Q: What does r2SCAN+rVV10 shifted to the HSE06 gap give for orthorhombic Cl3Cs [Pnma]?
A: The onset of direct absorption at 1 per μm is 3.95 eV, the calculated onset above band gap is 0.08 eV, the onset of direct absorption at 10 per μm is 4.62 eV, the direct absorption at 589 nm is 0.00 per μm and the efficiency of an ideal solar cell 0.5 μm thick by direct absorption is 0.0 %.

Q: What does r2SCAN shifted to the HSE06 gap give for monoclinic BaF4O2W [P2/c]?
A: The onset of direct absorption at 1 per μm is 6.05 eV, the calculated onset above band gap is 0.18 eV, the onset of direct absorption at 10 per μm is 6.88 eV, the direct absorption at 589 nm is 0.00 per μm and the efficiency of an ideal solar cell 0.5 μm thick by direct absorption is 0.0 %.

Q: What does r2SCAN+rVV10 shifted to the HSE06 gap give for triclinic Br3F6Nb [P-1]?
A: The onset of direct absorption at 1 per μm is 3.28 eV, the calculated onset above band gap is 0.32 eV, the onset of direct absorption at 10 per μm is 3.86 eV, the direct absorption at 589 nm is 0.00 per μm and the efficiency of an ideal solar cell 0.5 μm thick by direct absorption is 2.3 %.

Q: What does r2SCAN+U shifted to the HSE06 gap give for orthorhombic F8InMoNa2 [Cmmm]?
A: The onset of direct absorption at 1 per μm is 4.83 eV, the calculated onset above band gap is 1.75 eV, the onset of direct absorption at 10 per μm is 7.19 eV, the direct absorption at 589 nm is 0.00 per μm and the efficiency of an ideal solar cell 0.5 μm thick by direct absorption is 0.1 %.

Q: What does r2SCAN+rVV10 shifted to the HSE06 gap give for orthorhombic NH4CuPO4·H2O [Pmn21]?
A: The onset of direct absorption at 1 per μm is 3.22 eV, the calculated onset above band gap is 0.15 eV, the onset of direct absorption at 10 per μm is 3.26 eV, the direct absorption at 589 nm is 0.00 per μm and the efficiency of an ideal solar cell 0.5 μm thick by direct absorption is 2.6 %.

Q: What does r2SCAN shifted to the HSE06 gap give for orthorhombic Ba2GaInO5 [Imma]?
A: The onset of direct absorption at 1 per μm is 3.75 eV, the calculated onset above band gap is 0.84 eV, the onset of direct absorption at 10 per μm is 4.84 eV, the direct absorption at 589 nm is 0.00 per μm and the efficiency of an ideal solar cell 0.5 μm thick by direct absorption is 0.3 %.

Q: What does r2SCAN shifted to the HSE06 gap give for trigonal CsF6KTe [P3]?
A: The onset of direct absorption at 1 per μm is 6.32 eV, the calculated onset above band gap is 0.12 eV, the onset of direct absorption at 10 per μm is 6.36 eV, the direct absorption at 589 nm is 0.00 per μm and the efficiency of an ideal solar cell 0.5 μm thick by direct absorption is 0.0 %.

Q: What does r2SCAN+rVV10 shifted to the HSE06 gap give for α-ZrNCl [Pmmn]?
A: The onset of direct absorption at 1 per μm is 2.91 eV, the calculated onset above band gap is 0.00 eV, the onset of direct absorption at 10 per μm is 4.20 eV, the direct absorption at 589 nm is 0.00 per μm and the efficiency of an ideal solar cell 0.5 μm thick by direct absorption is 5.5 %.

Task: estimate the r2SCAN shifted to the HSE06 gap result for Rb2KYbF6 [P21/c].
Answer: onset of direct absorption at 1 per μm 9.03 eV, calculated onset above band gap 2.22 eV, onset of direct absorption at 10 per μm 10.32 eV, direct absorption at 589 nm 0.00 per μm and efficiency of an ideal solar cell 0.5 μm thick by direct absorption 0.0 %

Task: estimate the r2SCAN shifted to the HSE06 gap result for rhombohedral lutetium carbodiimide (Lu2(CN2)3) [R32].
Answer: onset of direct absorption at 1 per μm 5.00 eV, calculated onset above band gap 0.07 eV, onset of direct absorption at 10 per μm 5.03 eV, direct absorption at 589 nm 0.00 per μm and efficiency of an ideal solar cell 0.5 μm thick by direct absorption 0.0 %

Q: What does r2SCAN shifted to the HSE06 gap give for monoclinic AuCd2O6Pu [C2/m]?
A: The onset of direct absorption at 1 per μm is 3.32 eV, the calculated onset above band gap is 0.46 eV, the onset of direct absorption at 10 per μm is 4.72 eV, the direct absorption at 589 nm is 0.00 per μm and the efficiency of an ideal solar cell 0.5 μm thick by direct absorption is 2.0 %.

Task: estimate the r2SCAN shifted to the HSE06 gap result for orthorhombic gadolinium dioxycarbonate (Gd2O2(CO3)) [Cmcm].
Answer: onset of direct absorption at 1 per μm 6.19 eV, calculated onset above band gap 0.35 eV, onset of direct absorption at 10 per μm 6.50 eV, direct absorption at 589 nm 0.00 per μm and efficiency of an ideal solar cell 0.5 μm thick by direct absorption 0.0 %

Task: estimate the r2SCAN+rVV10 shifted to the HSE06 gap result for C6H10AuCl [P41].
Answer: onset of direct absorption at 1 per μm 4.74 eV, calculated onset above band gap 0.08 eV, onset of direct absorption at 10 per μm 5.15 eV, direct absorption at 589 nm 0.00 per μm and efficiency of an ideal solar cell 0.5 μm thick by direct absorption 0.0 %

Task: estimate the r2SCAN shifted to the HSE06 gap result for Sr5V3O12Br [P63/m].
Answer: onset of direct absorption at 1 per μm 5.34 eV, calculated onset above band gap 0.07 eV, onset of direct absorption at 10 per μm 5.45 eV, direct absorption at 589 nm 0.00 per μm and efficiency of an ideal solar cell 0.5 μm thick by direct absorption 0.0 %

Q: What does r2SCAN+rVV10 shifted to the HSE06 gap give for monoclinic Br8Ga2Pd [C2/m]?
A: The onset of direct absorption at 1 per μm is 2.77 eV, the calculated onset above band gap is 0.13 eV, the onset of direct absorption at 10 per μm is 3.27 eV, the direct absorption at 589 nm is 0.00 per μm and the efficiency of an ideal solar cell 0.5 μm thick by direct absorption is 6.9 %.

Task: estimate the r2SCAN shifted to the HSE06 gap result for tetragonal barium tungsten oxide (BaWO4) [I41/amd].
Answer: onset of direct absorption at 1 per μm 6.24 eV, calculated onset above band gap 0.14 eV, onset of direct absorption at 10 per μm 6.64 eV, direct absorption at 589 nm 0.00 per μm and efficiency of an ideal solar cell 0.5 μm thick by direct absorption 0.0 %